{"compound": "(001)-oriented C6H2Cl4InN2S4 surface", "space_group": "Cmcm", "system": "top layer 0.5 Cl (out of S2Cl), then a half-occupied layer of InCl2, N, S2Cl0.5 (out of S2Cl), 2 C, C2H2, 2 C and S2Cl, from the bulk band edges", "method": "r2SCAN+rVV10", "conduction band minimum below the vacuum level [eV]": 6.12}
{"compound": "CoPO3F·3H2O", "space_group": "P-1", "system": "(010) surface, ending in H over H and F, from the bulk band edges", "method": "hybrid DFT (HSE06)", "conduction band minimum below the vacuum level [eV]": 1.55}
{"compound": "(021)-oriented CdC10N2H8I2 surface", "space_group": "Cmmm", "system": "top layer 4 H, then C4I, from the bulk band edges", "method": "hybrid DFT (HSE06)", "conduction band minimum below the vacuum level [eV]": 3.74}
{"compound": "(100)-oriented alpha-MgH2 surface", "space_group": "P42/mnm", "system": "top layer H, then Mg, from the bulk band edges", "method": "DFT (r2SCAN)", "conduction band minimum below the vacuum level [eV]": 2.56}
{"compound": "(110)-oriented MoDyO4Cl surface", "space_group": "C2/m", "system": "top layer Cl, then O, from the bulk band edges", "method": "hybrid DFT (HSE06)", "remark": "4f levels left out", "conduction band minimum below the vacuum level [eV]": 5.44}
{"compound": "(110)-oriented stannite CdCu2SiTe4 surface", "system": "top layer Te, then 2 Cu, from the bulk band edges", "method": "r2SCAN+rVV10", "conduction band minimum below the vacuum level [eV]": 4.61}
{"compound": "(110)-oriented KSbS2 surface", "space_group": "C2/c", "system": "top layer K, then S, from the bulk band edges", "method": "hybrid DFT (HSE06)", "conduction band minimum below the vacuum level [eV]": 1.90}
{"compound": "La2W3O12", "space_group": "C2/c", "system": "(11-1) surface, ending in half a plane of O over O, O, WO, half a plane of O and La, from the bulk band edges", "method": "DFT (r2SCAN)", "conduction band minimum below the vacuum level [eV]": 4.49}
{"compound": "(01-15)-oriented delafossite ScCuO2 surface", "space_group": "R-3m", "system": "top layer a half-occupied layer of ScO2, then Cu, from the bulk band edges", "method": "DFT (r2SCAN)", "conduction band minimum below the vacuum level [eV]": 2.84}
{"compound": "(0001)-oriented SiH surface", "space_group": "P-3m1", "system": "top layer H, then Si, from the bulk band edges", "method": "hybrid DFT (HSE06)", "conduction band minimum below the vacuum level [eV]": 2.84}
{"compound": "(0001)-oriented V2ZrBaO8 surface", "space_group": "P-3m1", "system": "top layer a half-occupied layer of Ba, then O, from the bulk band edges", "method": "DFT (r2SCAN)", "conduction band minimum below the vacuum level [eV]": 2.45}
{"compound": "HgCdTe2", "space_group": "Cm", "system": "(10-1) surface, ending in HgCdTe2 over HgCdTe2, from the bulk band edges", "method": "hybrid DFT (HSE06)", "conduction band minimum below the vacuum level [eV]": 4.76}